Computed values

Sr2NiSi [R3m] by DFT (r2SCAN) (remark: the magnetic order is undecided) → magnetic moment per atom 0.04 μ_B/atom
MnCo2Ga4 (101) surface [P4/mmm] by DFT (r2SCAN) → γ_surf 1.50 J/m^2
SrCaFeTaO6 (112) surface [P21] by DFT (r2SCAN) → γ_surf 1.33 J/m^2
Na2FeF5 [C2/c] by r2SCAN+U → volume 13.3 Å^3/atom
PrRhIn4 (001) surface [Pmma] by r2SCAN+rVV10 → electron work function 3.55 eV
Ti2MoB6 [P6/mmm] by DFT (r2SCAN) → ΔH_f -0.85 eV atom⁻¹
Sc5CN4 [I4/m] by isotropic Eliashberg theory in r2SCAN → superconducting T_c within the isotropic approximation to Eliashberg theory 0.0 K
Ca3SbBO3 [P63/mmc] by HSE06, intrinsic part, bands filled at 300 K → intrinsic spin Hall conductivity calculated with HSE06 1 ħ/e S/cm, unconventional spin Hall conductivity (HSE06, spin polarisation along the spin flow) 1 ħ/e S/cm
SrPd4As2 [P42/mnm] by linear response in r2SCAN → electron-phonon coupling constant λ (r2SCAN) 0.36
Y4Cu2AuSb8 [P-4m2] by r2SCAN+rVV10 → volumetric mass density 7.56 g/cc, energy relative to the most stable decomposition products 23 meV per atom, cohesive energy of the solid 4.21 eV atom⁻¹, DOS at the Fermi level 0.29 per eV per atom
YThN2 [R-3m] by DFT (r2SCAN) → compression modulus 171 GPa
TlBH4 (thallium(I) borohydride) [P42/nmc] by r2SCAN0 → ε_inf 3.28, min ω_opt(Γ) 26 1/cm, highest phonon frequency at Γ with the non-analytical term correction 2381 1/cm